VNb2TaN4 (Pmm2)
functional: AM05
remark: doubtful: it includes the strain energy of another functional's geometry
formation energy: -1.23 eV per atom